Calculated properties

With DFT-HSE06, we obtain for interstitial B near the interface of SiO2 on Si3N4 (1.1 Å into the amorphous Si3N4 from interface 2, bonded to 1 N + 2 O at charge +3, bonded to 1 N + 1 O + 1 Si at charge -1) (remark: one site in one model; a metastable level; includes a wider rearrangement of the stack; its rebonding leaves an atom further out short of a bond; the defect moves or rebonds away from this site; this method missed its lab check) a (+3/+2) charge transition level above the VBM of amorphous Si3N4 of 1.82 eV, a CTL (+3/+2) depth below the a-Si3N4 CBM of 2.63 eV, a (+3/+2) charge transition level above the VBM of amorphous SiO2 of 4.15 eV and a CTL (+3/+2) depth below the a-SiO2 CBM of 3.32 eV.
With DFT-HSE06, we obtain for an Al vacancy in the near-interface region of Si3N4 on polar-face Al0.25Ga0.75N (3.2 Å into the Al0.25Ga0.75N from interface 1, the metal face, (0001), of Al0.25Ga0.75N against Si3N4, at a site bonded to 4 N) (remark: one site in one model; the defect moves or rebonds away from this site; this method missed its lab check) a (-1/-2) charge transition level above the VBM of amorphous Si3N4 of 1.04 eV and a CTL (-1/-2) depth below the a-Si3N4 CBM of 3.40 eV.